cubic K$_{4}$AuCl$_{3}$ (No. 221) was studied in PBEsol, where its Poisson's ratio (Hill average) equals 0.278, its longitudinal speed of sound in a polycrystal equals 3.062 km/s, its transverse speed of sound in a polycrystal equals 1.698 km/s and its elastic Debye temperature equals 177.3 K.

monoclinic Sr$_{2}$LaHfO$_{6}$ (No. 12) was studied in PBEsol, where its transverse speed of sound in a polycrystal equals 2.502 km/s and its elastic Debye temperature equals 336.4 K.

Within r2SCAN, In2AlGaP2Sb2 (Cm) (-2.4% biaxial strain in the (010) plane) (remark: without LO-TO splitting) is found to have a highest zone-center phonon frequency of 370 cm-1.

FeSi (Pm-3m) (-1% biaxial strain in the (110) plane) was studied in LDA (remark: doubtful: the average over energy may be far from the value at the Fermi level itself, and can even change the other way), where its density of states within about 0.2 eV of the Fermi level equals 0.362 states/eV per atom.

Within HISS+SOC, tetragonal Mg$_{6}$CuAg (No. 139) is found to have a density of states within about 0.2 eV of the Fermi level of 0.271 states/eV per atom.

tetragonal Cd$_{2}$SeTe (No. 122) was studied in HSE06, where its calculated smallest direct gap equals 1.407 eV.

orthorhombic TiCoMo (No. 74) was studied in PBEsol, where its density of states within about 0.2 eV of the Fermi level equals 1.336 states/eV per atom, its shear modulus (Hill average) equals 71.83 GPa, its Young's modulus (Hill average) equals 193.7 GPa, its Poisson's ratio (Hill average) equals 0.348, its longitudinal speed of sound in a polycrystal equals 6.220 km/s and its transverse speed of sound in a polycrystal equals 3.003 km/s.

tetragonal Y$_{2}$ScInN$_{4}$ (No. 123) (-1% (001) biaxial strain) was studied in r2SCAN, where its strain normal to the (001) plane equals 0.608 %.